ωB97M-V//ωB97X-V gives gaseous Ru(cymene) (cymene: p-cymene) (remark: the singlet is spin-contaminated, so the true gap may be twice this) a singlet–triplet energy difference (singlet minus triplet) of 33.0 kJ/mol.